First-principles data

We ran r2SCAN on monoclinic Sc$_{6}$C$_{3}$S$_{2}$ (C2/m) (remark: metallic, and in good metals electrons carry most of the heat) and found that its bulk modulus divided by modulus of rigidity is 1.37, its speed of sound (longitudinal) is 7.95 km/s, its transverse elastic wave velocity v$_{t}$ is 4.84 km/s, its Debye-averaged speed of sound is 5.34 km/s, its characteristic Debye temperature Θ is 628 K and its theoretical minimum κ$_{L}$ is 1.5 W m-1 K-1.
We ran r2SCAN on rhombohedral SnIn$_{2}$PbCl$_{6}$ (R3) and found that its r2SCAN E$_{g}$ w/o SOC is 3.02 eV.
When MgZr2Se4 (P2/m) is calculated with r2SCAN, the bandwidth of hyperbolic dispersion is 0.93 eV and the mean imaginary part of the interband dielectric function from 800 to 2500 nm is 4.0.
We ran r2SCAN on monoclinic Sn$_{2}$Ti$_{8}$Te (C2/m) and found that its average QTAIM atomic volume of Ti is 14.8 Å3, its average QTAIM atomic volume of Sn is 27.7 Å3 and its average QTAIM atomic volume of Te is 27.2 Å3.
When tetragonal Zn$_{6}$AuPd (P4/mmm) is calculated with r2SCAN, the average volume per atom is 14 A^3/atom.
When orthorhombic La$_{3}$As$_{2}$Se (Immm) is calculated with r2SCAN+rVV10, the ⟨q$_{Bader}$⟩(La) is 1.64 e, the ⟨q$_{Bader}$⟩(As) is -1.75 e and the ⟨q$_{Bader}$⟩(Se) is -1.41 e.
We ran r2SCAN+U+rVV10 on monoclinic MnBiO$_{2}$Cl (P2$_{1}$/m) and found that its theoretical direct gap E$_{g}$^dir is 3.03 eV and its theoretical band gap with SOC is 2.77 eV.
When Y12Cu6Al (Im-3) is calculated with r2SCAN, the density of states at the Fermi energy is 0.49 per eV per atom.
When tetragonal MnCuSe$_{2}$ (P$\bar{4}$2m) is calculated with r2SCAN, the average volume per atom is 22 A^3/atom.
We ran r2SCAN on Pr3AsS5Cl2 (Cc) and found that its CBM effective mass is 1.80 m0.
We ran r2SCAN on monoclinic NpNa$_{5}$O$_{4}$ (C2/m) and found that its formation energy is -2.0 eV per atom.
When hexagonal Sn$_{3}$Rh$_{9}$Y$_{3}$As$_{2}$ (P$\bar{6}$2m) is calculated with r2SCAN, the absorption cross section per unit volume of a small sphere in water from 400 to 700 nm is 15 μm²/μm³ and the absorption cross section per unit volume of a small sphere in water from 700 to 1350 nm is 4.5 μm²/μm³.